First-principles data

Within DFT-r2SCAN, an N vacancy with added S near the interface of Si3N4 on the polar faces of GaN (1.4 Å into the GaN from interface 1, the Ga face, (0001), of GaN against Si3N4) (remark: one site in one model; not checked against measurements) is found to have a sulfur binding energy (positive when bound, relative to the free atom) for a charge-conserving reaction at q = +1 of 4.77 eV, an E_bind(S) (relative to the isolated atom, εF at the VBM of GaN, positive if exothermic) of 4.77 eV, a sulfur binding energy referenced to the isolated atom (Fermi energy at the center of the GaN bandgap, positive if favorable) of 4.77 eV and a BE w.r.t. free S atom (positive = bound, EF at GaN CB edge) of 4.76 eV. Within HISS, an O vacancy with added S near the interface of orthorhombic Hf0.5Zr0.5O2(100) on amorphous SiO2 (0.7 Å into the orthorhombic Hf0.5Zr0.5O2 from interface 1) (remark: one site in one model; a lower state of another sort isn't counted; not checked against measurements) is found to have a sulfur binding energy (positive when bound, relative to the free atom) for a charge-conserving reaction at q = +2 of 0.73 eV and a binding energy (positive if bound) relative to a free S atom (Fermi level at mid-gap of orthorhombic Hf0.5Zr0.5O2) of 0.84 eV.